We ran GLLB-SC on monoclinic RuPSe (space group P21/c, monoclinic) (biaxially strained by +1.5% in the (001) plane) and found that its calculated bandgap is 0.52 eV.
Experiment gives ZnTe (cubic, F-43m) a band gap of 2.28 eV (300 K, direct). When rhombohedral zinc telluride (ZnTe) (space group R-3m, rhombohedral) is calculated with DFT-LDA, the calculated Eg (direct) is 0.831 eV.